monoclinic Ba3O9V2Zr (C2)
functional: r2SCAN+U
hole mass (at 5° from [10−1]): 2.9 m_e
hole mass (along b): 11 m_e
hole mass (at 15° from [101]): 14 m_e

hexagonal GeRhSc (P-62m)
functional: DFT-r2SCAN
colour CIELAB (L*): 72
colour CIELAB (a*): 3
colour CIELAB (b*): -4
colour CIELAB (C*): 5

trigonal Ba3O9U2Zn (P-3m1)
functional: r2SCAN+U
mean electron mass: 5.00 electron masses

tetragonal Cu8Ir (I4/mmm)
functional: DFT-r2SCAN
resistivity times mean free path along worst axis: 9.99 ×10⁻¹⁶ Ω m²

monoclinic Mo2Nb4Ta3 (C2/m)
functional: DFT-r2SCAN
permittivity at 633 nm (ε1): -1.9
permittivity at 633 nm (ε2): 21

trigonal Cl6LiNaRe (P-31c)
functional: r2SCAN shifted to the HSE06 gap
refractive index at 589 nm (across c): 1.92
refractive index at 589 nm (along c): 1.90

Sc3Ni3Zn8 (Immm)
functional: DFT-r2SCAN
plasma frequency: 3.76 eV
rms Fermi velocity: 3.88 ×10⁵ m/s
resistivity times mean free path: 14.6 ×10⁻¹⁶ Ω m²
lowest plasma frequency: 2.91 eV
highest plasma frequency: 4.63 eV
resistivity times mean free path along best axis: 9.82 ×10⁻¹⁶ Ω m²

tetragonal AuNiSc2 (P4/mmm)
functional: DFT-r2SCAN
wavelength (dip in reflectance): 560 nm
reflectance (dip in reflectance): 32 %

tetragonal BaCo4O12Sb2 (I4/m)
functional: r2SCAN+U
electrons per atom (filled shells, Sb 5p): 1.0
band centre from the valence band top (filled shells, Sb 5p): -5.21 eV
electrons per atom (filled shells, O 2p): 5.0
band centre from the valence band top (filled shells, O 2p): -3.25 eV

monoclinic AsHO4Sr (P2/c)
functional: DFT-r2SCAN
quadrupole coupling size (H): 0.029 MHz
highest NQR line (H): 0.029 MHz
field gradient Vzz (As): -10.3 ×10²¹ V/m²
field gradient's asymmetry (As): 0.63
quadrupole coupling size (As): 77.8 MHz
highest NQR line (As): 41.4 MHz

triclinic O2Si (P1)
functional: DFT-r2SCAN
mean electron mass: 0.56 electron masses
experiment: O2Si (amorphous): electron mass = 0.5 m_e (film, tunnelling effective mass, thermally grown thin oxide, Fowler-Nordheim tunnelling)

PuRuB4 (Pbam)
functional: DFT-r2SCAN
nearest neighbours (B–B): 1.73 Å
nearest neighbours (Ru–B): 2.27 Å
nearest neighbours (Pu–B): 2.64 Å